{"formula": "FrCsS", "sg": "P4/nmm, tetragonal", "case": "(101) surface plane", "xc": "band alignment in G0W0 (on r2SCAN's bands)", "G₀W₀ ionisation potential (IP) [eV]": 3.89}
{"formula": "Sr2Gd5As3Te4", "sg": "I4/mmm, tetragonal", "xc": "r2SCAN", "G-modulus [GPa]": 35, "elastic modulus (E) [GPa]": 87}
{"formula": "V6Mo5Ru", "sg": "Immm, orthorhombic", "case": "(123) surface plane", "xc": "r2SCAN", "workfunction [eV]": 4.61}
{"formula": "Zr2TiGe6", "sg": "Cmcm, orthorhombic", "xc": "r2SCAN", "G-modulus [GPa]": 79, "elastic modulus (E) [GPa]": 193}
{"formula": "Zr5Pb3O", "sg": "P63/mcm, hexagonal", "case": "(10-12) surface plane", "xc": "PBEsol", "workfunction [eV]": 3.94}
{"formula": "Hf2VSi2", "sg": "P4/mbm", "case": "(111) surface", "xc": "r2SCAN", "workfunction [eV]": 4.26}
{"formula": "BiZn3O3F5", "sg": "P21/m, monoclinic", "xc": "r2SCAN+rVV10", "formation energy [eV per atom]": -2.03}
{"formula": "Sr2Cu2ZnO2Te2", "sg": "I4/mmm, tetragonal", "case": "(103) surface plane", "xc": "r2SCAN", "surface energy σ [J/m²]": 0.58}